HSE run on missing oxygen atom near the interface of o-HfO₂(100) on a-SiO₂, mixed Hf/Si coordination (1 Hf, 1 Si), 0.6 Å inside a-SiO₂ from interface 1 (remark: one site in one model; a metastable level; this method missed its lab check) finished: position of the +2/+1 level above the valence-band top of orthorhombic HfO₂ = 4.13 eV, E_C − ε(+2/+1) for orthorhombic HfO₂ = 1.90 eV, +2/+1 trap level above the valence band edge of amorphous SiO₂ = 4.68 eV, E_CBM(a-SiO₂) − ε(+2/+1) = 2.79 eV, position of the +1/0 level above the valence-band top of orthorhombic HfO₂ = 2.76 eV, E_C − ε(+1/0) for orthorhombic HfO₂ = 3.27 eV
HSE run on an O vacancy near the interface of orthorhombic HfO2(100) on amorphous Al2O3, 0.1 Å into the orthorhombic HfO2 from interface 2, at a site bonded to 1 Al + 2 Hf (remark: one site in one model; includes a wider rearrangement of the stack; this method missed its lab check) finished: position of the 0/-2 level above the valence-band top of orthorhombic HfO₂ = 5.44 eV, E_C − ε(0/-2) for orthorhombic HfO₂ = 0.59 eV, 0/-2 trap level above the valence band edge of amorphous Al₂O₃ = 4.95 eV, E_CBM(a-Al₂O₃) − ε(0/-2) = 0.49 eV